According to LAK on r2SCAN geometries, a Ga atom (bonded to 4 O; 2.39 Å from the defect) at interstitial H (charge -1; as a hydroxyl; nearest metals Zn at 2.3 Å, Ga at 2.4 Å, Zn at 2.6 Å, Ga at 2.7 Å and Zn at 2.7 Å) in amorphous InGaZnO4 (remark: such values missed their lab check; a learned potential made the glass; the structure isn't a minimum in HSE06; it may ionize in a larger cell; metals trap two of the electrons, and in HSE06 such forms are almost never as stable as charge +1; includes a lasting rearrangement of the glass) has a ⁷¹Ga quadrupolar coupling constant C_Q of 26.0 MHz. At the HSE06 on r2SCAN geometries level, a Ga atom (with a share of the trapped electrons; neighbours O at 1.88, 1.90 and 1.96 Å; nearest metal In at 2.73 Å; 1.24 Å from the defect) at an O vacancy (charge 0; the missing O was bonded to 1 In and 2 Ga; nearest metals Ga at 1.2 Å, In at 1.9 Å, Ga at 2.1 Å, Ga at 3.3 Å and Zn at 3.4 Å) in amorphous InGaZnO_x (In/Ga/Zn molar ratio 2/1/2) (remark: such values missed their lab check; a learned potential made the glass; it may ionize in a larger cell) shows a ⁷¹Ga quadrupolar coupling constant C_Q of -24.1 MHz and an asymmetry parameter η of the electric field gradient tensor of 0.70. At the HSE06 on r2SCAN geometries level, a Ga atom (bonded to 4 O at 1.81 to 1.87 Å) (the higher in coupling of 2 such) in amorphous InGaZnO_x (In/Ga/Zn molar ratio 2/2/1) (defect-free, melt-quenched sample 8) (remark: such values missed their lab check; a learned potential made the glass) shows a ⁷¹Ga quadrupolar coupling constant C_Q of 17.6 MHz. At the LAK on r2SCAN geometries level, a Ga atom (with a share of the trapped electrons; neighbours O at 1.90, 1.92 and 1.93 Å; nearest metal Ga at 2.57 Å; 1.55 Å from the defect) at an O vacancy (charge 0; the missing O was bonded to 2 Ga and 1 Zn; nearest metals Ga at 1.5 Å, Ga at 1.8 Å, Zn at 2.7 Å, Ga at 3.4 Å and Zn at 3.5 Å) in amorphous InGaZnO_x (In/Ga/Zn molar ratio 1/3/2) (remark: such values missed their lab check; a learned potential made the glass) shows a ⁷¹Ga quadrupolar coupling constant C_Q of -16.3 MHz and an asymmetry parameter η of the electric field gradient tensor of 0.46.